First-principles data

Task: estimate the DFT-r2SCAN result for Sr2Ni2AsP [P-6m2].
Answer: mean Bader charge (Sr) 1.39 e, mean Bader charge (Ni) -0.28 e, mean Bader charge (As) -1.03 e and mean Bader charge (P) -1.20 e

Q: What does DFT-r2SCAN give for Ga16Pd3Y4 [P4/mmm]?
A: The interband ε2 (0.5 eV) is 47, the interband ε2 (0.75 eV) is 40, the interband ε2 (1 eV) is 43, the interband ε2 (1.25 eV) is 42, the interband ε2 (1.5 eV) is 42 and the interband ε2 (2 eV) is 31.

Task: estimate the DFT-r2SCAN result for HfP2 [I4/mcm].
Answer: nearest neighbours (P–P) 2.17 Å and nearest neighbours (Hf–P) 2.72 Å

Task: estimate the DFT-r2SCAN result for Ga2Al4O8(O2) [Pnnm].
Answer: electrons per atom (filled shells, Ga 4s) 0.5, band centre from the valence band top (filled shells, Ga 4s) -5.84 eV, electrons per atom (filled shells, Ga 4p) 0.8, band centre from the valence band top (filled shells, Ga 4p) -3.54 eV, electrons per atom (filled shells, Al 3p) 0.6 and band centre from the valence band top (filled shells, Al 3p) -3.43 eV

Task: estimate the DFT-r2SCAN result for Pd10YBa [Pmmm].
Answer: states at the Fermi level 0.93 per eV per atom

Task: estimate the r²SCAN+rVV10 shifted to the HSE06 gap result for SmO2H2Br [P2_1/m].
Answer: refractive index at long wavelengths 1.91, electronic permittivity 3.65, refractive index at 589 nm 1.94, birefringence at long wavelengths 0.050, birefringence at 589 nm 0.052 and Abbe number 42

Task: estimate the DFT-r2SCAN result for Mo2MnSnN [P4/mmm].
Answer: plasma frequency 4.28 eV, rms Fermi velocity 4.39 ×10⁵ m/s, resistivity times mean free path 12.6 ×10⁻¹⁶ Ω m², lowest plasma frequency 4.23 eV, highest plasma frequency 4.38 eV and resistivity times mean free path along best axis 12.1 ×10⁻¹⁶ Ω m²

Task: estimate the r²SCAN with spin–orbit coupling result for Na2SeO4 [Fddd].
Answer: valence spin splitting 0.00 meV, valence spin splitting coefficient α 0.00 eV Å, conduction spin splitting 0.00 meV and conduction spin splitting coefficient α 0.00 eV Å

Task: estimate the DFT-r2SCAN result for GaZn3Ir2Ba2 [Cm].
Answer: calculated band gap 0.00 eV

Q: What does r²SCAN+rVV10 give for Ba2N2Se [C2/c]?
A: The electron mass (along b) is 0.68 m_e, the electron mass (normal to the bc plane) is 1.2 m_e and the electron mass (along c) is 2.2 m_e.

Task: estimate the r²SCAN+U result for RaMnF5 [P212121].
Answer: nearest neighbours (Mn–F) 1.84 Å and nearest neighbours (Ra–F) 2.71 Å

Task: estimate the DFT-r2SCAN result for FeMo3Ta4 [Pmmm].
Answer: energy of formation -0.14 eV per atom

Q: What does r²SCAN+rVV10 give for Np3HgRb3S8 [C2/m]?
A: The mean Bader charge (Rb) is 0.82 e, the mean Bader charge (Hg) is 0.58 e, the mean Bader charge (Np) is 2.00 e and the mean Bader charge (S) is -1.13 e.

Task: estimate the r²SCAN+rVV10 result for HoLa2Rb3Te6 [C2/m].
Answer: mean electron mass 0.58 electron masses

Q: What does DFT-r2SCAN give for Ta3BiO9 [P2_1/m]?
A: The mean Bader basin volume (Bi) is 16.9 Å³, the mean Bader basin volume (Ta) is 9.1 Å³ and the mean Bader basin volume (O) is 13.7 Å³.

Task: estimate the DFT-r2SCAN result for SrCaPd10 [Pmmm].
Answer: energy of formation -0.38 eV per atom

Q: What does DFT-r2SCAN give for AuPd14Ni [Amm2]?
A: The net moment is 0.39 μB per atom.

Q: What does DFT-HSE06 give for Ga2KCl7 [Pna2_1]?
A: The calculated band gap is 5.81 eV.

Q: What does DFT-r2SCAN give for ZnRhGd [Pnma]?
A: The elastic constant (C44) is 47.0 GPa, the elastic constant (C55) is 29.9 GPa and the elastic constant (C66) is 30.2 GPa.

Q: What does r²SCAN+rVV10 give for BiRuV [P4/nmm]?
A: The energy of formation is -0.10 eV per atom.

Q: What does DFT-r2SCAN give for La2Pt3CuSi4 [P-4m2]?
A: The interband ε2 (0.5 eV) is 49, the interband ε2 (0.75 eV) is 34, the interband ε2 (1 eV) is 26, the interband ε2 (1.25 eV) is 21, the interband ε2 (1.5 eV) is 15 and the interband ε2 (2 eV) is 12.

Task: estimate the DFT-r2SCAN result for Gd2Ru2Ir3B4 [Fmmm].
Answer: site moments (Gd) 7.09 μB and site moments (Ru) -0.26 μB

Task: estimate the r²SCAN+rVV10 result for SnBi [P4/nmm].
Answer: nearest neighbours (Sn–Bi) 3.10 Å

Q: What does DFT-r2SCAN give for SrMg3Zn [P21/m]?
A: The states at the Fermi level per eV per atom of its element (Sr 4d) is 0.78 and the states at the Fermi level per eV per atom of its element (Zn 3d) is 0.005.